## triclinic Ag₂PdSnF₈ (silver palladium tin fluoride) in P1̄, No. 2, (110) face, 3.7 Å slab
r²SCAN results
surface energy: 0.1 J/m²

## Ti2VSn in P4/mmm, (110) surface, 7.0 Å film
HSE06 results
remark: doubtful: it includes the strain energy of another functional's geometry
surface energy: 1.8 J/m²

## full-Heusler TiFe₂Si(110), 9.9 Å slab
PET-OMat-S (machine-learned potential) results
surface energy: 2.6 J/m²

## CuAl2-type Ta₂Ni(100) in I4/mcm, No. 140, 9.2 Å slab
mBEEF results
remark: doubtful: it includes the strain energy of another functional's geometry
surface energy: 2.8 J/m²

## hexagonal intermetallic YCuZn(101̄0) in P6̄2m, No. 189, 12.2 Å slab
r²SCAN results
surface energy: 1.6 J/m²

## tetragonal intermetallic WMo₂Cr(110) in P4/mmm, No. 123, 4.3 Å slab
PBEsol results
surface energy: 3.1 J/m²

## monoclinic Mg₂HfO₄ (magnesium hafnium oxide) in C2/m, No. 12, (100) face, 5.3 Å slab
rev-vdW-DF2 results
remark: doubtful: it includes the strain energy of another functional's geometry
surface energy: 0.9 J/m²

## orthorhombic HfMoN₂ (hafnium molybdenum nitride) in Pnma, No. 62, (010) face, 7.5 Å slab
optPBE-vdW results
remark: doubtful: it includes the strain energy of another functional's geometry
surface energy: 2.4 J/m²